{"compound": "InCuNi₂", "space_group": "No. 119", "method": "r²SCAN+rVV10", "DOS near EF (about ±0.4 eV) [states/eV per atom]": 0.721}
{"compound": "CsRbHgF6", "space_group": "P3m1", "system": "neutral H interstitial, 27-atom cell, from the pure elements", "method": "GGA-PBEsol", "defect formation enthalpy ΔHf [eV]": -3.33}
{"compound": "V₂CAs₂", "space_group": "No. 166", "method": "r²SCAN+D3(BJ)", "DOS near EF (about ±0.2 eV) [states/eV per atom]": 0.649}
{"compound": "IrBa₂O₄", "space_group": "No. 139", "system": "fluorine incorporated on the oxygen sublattice (FO) (next to 1 Ir), 1 in 20", "method": "r²SCAN+D3(BJ)", "DOS near EF (about ±0.4 eV) [states/eV per atom]": 0.401}
{"compound": "SnAl₅W₂Hf₄", "space_group": "No. 8", "system": "close pair", "method": "r²SCAN", "d_min(Sn–Sn) [Å]": 2.837}
{"compound": "PtVNb₆", "space_group": "No. 139", "system": "neutral vanadium on the niobium site (next to 12 Nb, 1 Pt and 1 V), 32-atom cell, from the pure elements", "method": "GGA-PBEsol", "defect formation enthalpy ΔHf [eV]": 0.12}
{"compound": "Ca3NbN3", "space_group": "Cmcm", "system": "O substituting for N (6-fold site), 1 in 12", "method": "r²SCAN", "length of lattice vector a [Å]": 8.677, "cell parameter along the b axis [Å]": 10.67, "c lattice constant [Å]": 5.147, "d_avg (doped site to nearest atom) [Å]": 2.019, "atomic volume change ΔΩ/Ω0 [%]": -0.286}
{"compound": "BiSn₃In", "space_group": "No. 11", "method": "GGA-PBEsol", "average volume per atom [Å3/atom]": 27.2}
{"compound": "Tl₂PdCl₆", "space_group": "No. 225", "method": "MACE-MPA-0 (machine-learned potential)", "Voigt–Reuss–Hill shear modulus [GPa]": 6.10, "E_Hill [GPa]": 16.08, "elastic stiffness coefficient c11 [GPa]": 21.57, "elastic stiffness coefficient c12 [GPa]": 11.35, "elastic stiffness coefficient c44 [GPa]": 6.86, "Voigt-Reuss-Hill Poisson ratio ν_VRH": 0.318}
{"compound": "AlAg₄Au₅", "space_group": "No. 123", "method": "r²SCAN", "average volume per atom [Å3/atom]": 17.1}
{"compound": "ZrBa₂Li₂S₅(010) surface", "space_group": "No. 12", "system": "4.0 Å film", "method": "rVV10", "ionization potential [eV]": 5.42}
{"compound": "Sr₂SbBr", "space_group": "No. 166", "system": "neutral bromine vacancy defect (VBr), 28-atom cell", "method": "TASK", "remark": "doubtful", "cell spin magnetic moment [μB]": 0.998}